Simulation summary

According to DFT (r2SCAN), a neutral Ir vacancy in SrIr₂Si₂ (space group I4/mmm) (25-atom cell) has a density of electronic states g(E) within roughly 0.4 eV on either side of the Fermi level of 0.286 states/eV per atom.

According to hybrid DFT (HSE06), the (010) Mg₅CdS₆ surface (space group C2/m) (11.1 Å film) has a theoretical E_gap of 2.46 eV.

At the DFT (PBEsol) level, a (100)-oriented slab of Fe₃Ir (about 8 Å thick ({0001} on the underlying hexagonal axes), with Mn for the outermost Fe) (remark: doubtful) shows a net magnetic moment μ of 0.10 μB per atom.

At the DFT (PBEsol) level, the (100) V₄Pd surface (space group Fmmm) (9.2 Å film) shows a surface energy per unit area of 2.63 J m⁻².

According to BEEF-vdW, a substitutional As impurity at the Pt site in Cu3Au-type PtCu₃ (1 in 8) has a density of electronic states g(E) within roughly 0.4 eV on either side of the Fermi level of 0.331 states/eV per atom.

According to DFT (PBEsol), a neutral Yb interstitial in YbPdBi (space group F-43m) (24-atom cell, from the pure elements) has a formation enthalpy of -0.79 eV.

At the DFT (r2SCAN) level, the (10-11) surface of Au2Sn3 (space group R-3c) (11.7 Å film) shows a WF of 4.48 eV.

According to DFT (r2SCAN), a neutral Ca self-interstitial in CaPt₃Cu₂ (space group P6/mmm) (36-atom cell, from the pure elements) (remark: doubtful) has a formation enthalpy of -0.07 eV.

According to hybrid DFT (HSE06), the (100) TaPt₄ surface (space group I4/m) (12.5 Å film) has a WF of 5.00 eV.

At the hybrid DFT (HSE06) level, a neutral Ca vacancy (20-fold site) in Ca₃Cu₇Ga₂ (space group C2/m) (36-atom cell, from the pure elements) (remark: doubtful: it includes the strain energy of another functional's geometry) shows a formation enthalpy of 1.17 eV.

At the DFT (r2SCAN) level, Zr5C4N (space group Immm) shows a mean atomic volume of 12.9 Å³/atom.

According to DFT (r2SCAN), the (100) surface of Y2Co2Ga (space group Cmmm) (3.7 Å film) has a net magnetic moment μ of 0.40 μB per atom.

At the DFT (r2SCAN) level, a neutral O interstitial in AuCu2Sn3 (space group P-3m1) (36-atom cell, from the pure elements) shows a formation enthalpy of -0.69 eV.

At the DFT (LDA) level, the (0001) surface of Pt8Ag (space group P-31m) (6.8 Å film) shows a WF of 6.09 eV.

At the DFT (PBEsol) level, Co₃Ag₂Cu₃ (space group Cm) shows a density of electronic states g(E) within roughly 0.4 eV on either side of the Fermi level of 1.059 states/eV per atom, an electron spin polarization in an energy window around E_F of -68.28 % and a maximum local spin moment of 1.668 μB.

According to DFT (r2SCAN), Ag₂Cu₂In (space group R3̄m) has a unit-cell parameter a of 2.928 Å, a unit-cell edge length c of 33.30 Å, a calculated density of 9.223 g/cc, an average nearest-neighbor distance ⟨d_NN⟩ of 2.643 Å and a minimum nearest-neighbour distance of 2.462 Å.

At the rVV10 level, a substitutional Ru impurity at the S site in beta-gallium(II) sulfide (space group P6₃/mmc) (1 in 16) shows a net spin magnetic moment per cell of 1.994 μB and a maximum local spin moment of 1.496 μB.

According to hybrid DFT (HSE06), a neutral Ag vacancy in BaLaAgS3 (space group C2/m) (36-atom cell) has a theoretical HOMO-LUMO energy gap ΔE_HL of 0.000 eV.

At the hybrid DFT (HSE06) level, the (010) BeZnS₂ surface (space group Cm) (7.2 Å film) shows a theoretical E_gap of 4.21 eV.

According to DFT (LDA), a (110)-oriented slab of Ti₂FeIn (about 8 Å thick (on the ordered crystal's own axes), with Cd for the outermost In) has a density of electronic states g(E) within roughly 0.2 eV on either side of the Fermi level of 0.891 states/eV per atom.

At the BEEF-vdW level, a neutral Si vacancy (site 3 of 3) in NbWSi₃C₅ (space group P3m1) (40-atom cell, from the pure elements) (remark: doubtful: it includes the strain energy of another functional's geometry) shows a formation enthalpy of 5.44 eV.

At the r2SCAN+rVV10 level, a neutral vanadium-on-Mo antisite defect (site 2 of 3) in Mo₃VSe₃Te₅ (space group P3m1) (36-atom cell) shows a density of electronic states g(E) within roughly 0.4 eV on either side of the Fermi level of 0.311 states/eV per atom, an electron spin polarization in an energy window around E_F of 2.97 %, a net spin magnetic moment per cell of 3.306 μB and a maximum local spin moment of 1.229 μB.

According to DFT (LDA), a (112̄0)-oriented slab of RbScS₂ (about 10 Å thick, with Na for the outermost Rb) has an E_vac − E_VBM of 5.01 eV.

According to hybrid DFT (HSE06), S substituting for O (site 3 of 4) in γ-Y2Si2O7 (space group P21/c) (2.38% S) has a unit-cell parameter a of 4.717 Å, a unit cell dimension b of 10.88 Å, a unit-cell edge length c of 5.635 Å, an avg. dopant–NN distance of 2.090 Å and a ΔV/V (per-atom volumes) of 1.354 %.

According to DFT (PBEsol), the (101̄0) Sc₄Pd₂CuIn surface (space group R3̄m) (4.1 Å film) has a density of electronic states g(E) within roughly 0.2 eV on either side of the Fermi level of 1.117 states/eV per atom.

At the HISS level, a two-dimensional structure of AgHS (space group Aem2) (1 layer) shows an EA of 3.25 eV.

At the DFT (r2SCAN) level, a substitutional N impurity at the O site (site 4 of 4) in monazite-type calcium selenate (space group P2₁/c) (1 in 16) shows a net spin magnetic moment per cell of 1 μB and a maximum local spin moment of 0.623 μB.

At the hybrid DFT (HSE06) level, the (110) MgRhCuSn surface (space group F4̄3m) (4.4 Å film) (remark: doubtful: it includes the strain energy of another functional's geometry) shows a surface energy per unit area of 0.96 J m⁻².

According to DFT (PBEsol), a (110)-oriented slab of VPt₈ (about 12 Å thick, with Pd for the outermost Pt) has an average nearest-neighbor distance ⟨d_NN⟩ of 2.668 Å, a thickness between the outermost atoms of 9.577 Å and a d_NN between a substituted site and the rest of the film of 2.650 Å.

According to hybrid DFT (HSE06), a (112̄0)-oriented slab of gadolinium oxide (Gd₂O₃) (about 7 Å thick) has an EA of 1.34 eV.

According to r2SCAN+rVV10, a two-dimensional structure of thallium fluoride (TlF) (space group Pbcm) (1 layer) has a cleavage energy E_cl of 0.32 J m⁻².

At the OFR2 level, Al substituting for Zn in VNi2Zn (space group P4/mmm) (1 in 8) shows a density of electronic states g(E) within roughly 0.4 eV on either side of the Fermi level of 0.721 states/eV per atom.